Simulation summary

- Fe2 Mn1 Ni1 [#47]: DFT (r2SCAN) magnetic moment per atom 2.44 μB per atom
- Re1 S3 Se1 W1 [#156]: PBE+D3(BJ) magnetic moment per atom 0.08 μB per atom
- CoCu [Pm-3m], on the lattice of CoPd: DFT (LDA) magnetic moment per atom 0.78 μB per atom
- Co1 Li2 Mn3 O8 [#160]: rSCAN magnetic moment per atom 0.43 μB per atom